First-principles data

3C-carborundum (F-43m, No. 216), Cu atom occupying a C lattice site, q = +2, 1 unpaired spin, defect density 1e20 cm⁻³, without phonon-carrier scattering
functional: PBEsol (partly with r²SCAN force constants) + T-matrix and Boltzmann transport
remark: the same calculation in r2SCAN missed its lab check on dopants that give free carriers; leaves out scattering by the defect's spin or reorientation; rough, as its electronic state depends on the k-points; sensitive to a small gap between the defect's levels
mean phonon-defect scattering rate from the mass change alone (2 THz): 0.29 ns⁻¹
mean phonon-defect scattering rate from the mass change alone (3 THz): 1.9 ns⁻¹
mean phonon-defect scattering rate from the mass change alone (4 THz): 9.0 ns⁻¹
mean phonon-defect scattering rate from the mass change alone (6 THz): 140 ns⁻¹
mean phonon-defect scattering rate from the mass change alone (8 THz): 95 ns⁻¹
mean phonon-defect scattering rate from the mass change alone (12 THz): 57 ns⁻¹

zincblende boron monophosphide (F-43m, No. 216), Ni atom occupying a B lattice site, q = +1, n_def = 1 × 10²⁰ cm⁻³, no scattering by free carriers
functional: r²SCAN + T-matrix and Boltzmann transport
remark: this method missed its lab check on dopants that give free carriers; rough, as its electronic state depends on the k-points
mean phonon-defect scattering rate from the mass change alone (1.5 THz): 0.089 ns⁻¹
mean phonon-defect scattering rate from the mass change alone (2 THz): 0.31 ns⁻¹
mean phonon-defect scattering rate from the mass change alone (3 THz): 2.1 ns⁻¹
mean phonon-defect scattering rate from the mass change alone (4 THz): 11 ns⁻¹
mean phonon-defect scattering rate from the mass change alone (6 THz): 190 ns⁻¹
mean phonon-defect scattering rate from the mass change alone (8 THz): 85 ns⁻¹